With r2SCAN meta-GGA, we obtain for CuGaO2 (P4mm) (remark: doubtful: it includes the strain energy of another functional's geometry) a ΔH_f of -0.8 eV per atom.
With r2SCAN meta-GGA, we obtain for TiVO4 (Imm2) (remark: doubtful: it includes the strain energy of another functional's geometry) a ΔH_f of -2.9 eV per atom.
Calculations on Ni3Au (Pm-3m) with DFT-LDA yield a ΔH_f of 0.1 eV per atom.
With MACE-MPA-0 (machine-learned potential), we obtain for filled skutterudite YOs4P12 a ΔH_f of -0.6 eV per atom.
Calculations on ZrVSi2 (Immm) with r2SCAN meta-GGA (remark: doubtful: it includes the strain energy of another functional's geometry) yield a ΔH_f of -0.3 eV per atom.
With PBE+D3(BJ), we obtain for Nb4S3Se5 (Cm) a ΔH_f of -1.0 eV per atom.
Calculations on Ta2NbN3 (P-6) with DFT (PBE) yield a ΔH_f of -1.2 eV per atom.
Calculations on Bi3SbSeTe5 (Cm) with DFT (PBE) yield a ΔH_f of -0.2 eV per atom.
Calculations on Hf2MoSi6 (I4/mmm) with MACE-MPA-0 (machine-learned potential) yield a ΔH_f of -0.4 eV per atom.
With DFT (PBEsol), we obtain for RuIr3GeSi3 (R3) a ΔH_f of -0.5 eV per atom.
With RPBE, we obtain for Mo2C (Fd-3m) (remark: doubtful: it includes the strain energy of another functional's geometry) a ΔH_f of -0.1 eV per atom. In the lab, Mo2C (phase not stated) shows a formation enthalpy of -10.9 kcal/mol (298 K).
Calculations on Mo2Al2CN3 (P3m1) with MACE-MPA-0 (machine-learned potential) yield a ΔH_f of -0.3 eV per atom.